Computed values

With PBEsol+DMFT, we obtain for SnNi3 (I4/mmm) a highest long-lived on-site d-electron moment in the paramagnetic (PM) phase of 0.136 μ_B, a largest instantaneous d-shell magnetic moment of 0.982 μ_B and a quasiparticle mass renormalization of 1.524.
Calculations on AlCrH6 (R-3) with PBEsol+DMFT yield a highest long-lived on-site d-electron moment in the paramagnetic (PM) phase of 3.336 μ_B and a largest instantaneous d-shell magnetic moment of 3.517 μ_B.
Calculations on MnCo4Fe (P6/mmm) (-1.2% uniaxial strain along [0001]) with PBEsol+DMFT yield a highest long-lived on-site d-electron moment in the paramagnetic (PM) phase of 1.508 μ_B, a largest instantaneous d-shell magnetic moment of 2.574 μ_B and a quasiparticle mass renormalization of 2.062.
With PBEsol+DMFT, we obtain for NiCo2Nb (P4/mmm) a highest long-lived on-site d-electron moment in the paramagnetic (PM) phase of 0.268 μ_B, a largest instantaneous d-shell magnetic moment of 1.732 μ_B and a quasiparticle mass renormalization of 1.560.
Calculations on ZnMo2C (P-6m2) with PBEsol+DMFT yield a highest long-lived on-site d-electron moment in the paramagnetic (PM) phase of 0.064 μ_B, a largest instantaneous d-shell magnetic moment of 1.757 μ_B and a quasiparticle mass renormalization of 1.103.
With PBEsol+DMFT, we obtain for NiMgO2 (Pmmm) (-1.5% uniaxial strain along [001]) a highest long-lived on-site d-electron moment in the paramagnetic (PM) phase of 1.876 μ_B and a largest instantaneous d-shell magnetic moment of 1.906 μ_B.
With PBEsol+DMFT, we obtain for Ti2Co (I4/mmm) (at 4 GPa) a highest long-lived on-site d-electron moment in the paramagnetic (PM) phase of 0.308 μ_B, a largest instantaneous d-shell magnetic moment of 1.650 μ_B and a quasiparticle mass renormalization of 1.406.
With PBEsol+DMFT, we obtain for AlCuCoNb (F-43m) a highest long-lived on-site d-electron moment in the paramagnetic (PM) phase of 0.143 μ_B and a largest instantaneous d-shell magnetic moment of 1.735 μ_B.